ωB97M-V//ωB97X-D3(BJ) run on gaseous FeOCl2, name: dichlorooxoiron (remark: spin-contaminated) finished: O 2p AO contribution to the ionized MO (vertical ionization) = 77 %, Fe 3d AO contribution to the ionized MO (vertical ionization) = 11 %, Cl 3p AO contribution to the ionized MO (vertical ionization) = 11 %, r_rms (ionized orbital, vertical ionization) = 1.3 Å
HSE06-D3//r2SCAN+rVV10 run on HfCl₄ on the clean (112̄0) surface of 4H-polytype SiC, adsorbed as the whole molecule, 0.93 per square nanometre (remark: the same calculation in r2SCAN+rVV10 missed its lab check) finished: adsorption energy (negative if bound) = -3.49 eV